According to PET-MAD-S 1.6 (machine-learned potential), rhombohedral Ir1 Mo3 Zr2 in R-3m, No. 166 (+4.5% shear strain between [11-20] and [1-100]) has a lowest zone-centre optic mode frequency (negative when imaginary) of 86.65 cm^-1. According to PET-MAD-S 1.6 (machine-learned potential), rhombohedral Cd3 S4 Te1 Zn2 in R3m, No. 160 has a lowest zone-centre optic mode frequency (negative when imaginary) of 28.87 cm^-1. At the r²SCAN level, monoclinic Ag1 Cl3 Pb1 in Pm, No. 6 shows a lowest zone-centre optic mode frequency (negative when imaginary) of 30.67 cm^-1, an average ε_∞ of 3.425 and a direction-averaged n(0) of 1.851. At the PET-OMat-S (machine-learned potential) level, orthorhombic ordered Sn0.125Ge0.625Si0.25 in Cmm2, No. 35 (+3% biaxial strain in the (001) plane) shows a lowest zone-centre optic mode frequency (negative when imaginary) of 67.68 cm^-1. According to GGA-PBEsol, tetragonal Al3 Cu1 Fe2 in P4/mmm, No. 123 (+1.5% uniaxial strain along [110]) has a lowest zone-centre optic mode frequency (negative when imaginary) of 145.7 cm^-1. According to r²SCAN, In3GaBi4 in I-42m has a lowest zone-centre optic mode frequency (negative when imaginary) of 25.58 cm^-1. According to PET-OMat-S (machine-learned potential), SrCaAuAg in F-43m has a lowest zone-centre optic mode frequency (negative when imaginary) of 43.39 cm^-1. According to HSE, BaPd2Zn in R-3m has a lowest zone-centre optic mode frequency (negative when imaginary) of 52.74 cm^-1.